[HSE06] alpha-quartz SiO2, substitutional fluorine on the oxygen site neighboring substitutional tin on the silicon site, charge 0, spin 1/2, about C1 symmetry, nucleus: O with 2 Si at 1.62 to 1.63 Å, 2.75 Å from the atom with the most spin: net p spin on the atom (in its PAW sphere) = 0.044 electrons
[HSE06] monoclinic HfO2 (space group P21/c), interstitial Fe, charge 0, spin 1, about C1 symmetry, nucleus: O with 1 Fe at 2.02 Å and 3 Hf at 2.11 to 2.17 Å, 2.02 Å from the atom with the most spin: net p spin on the atom (in its PAW sphere) = 0.025 electrons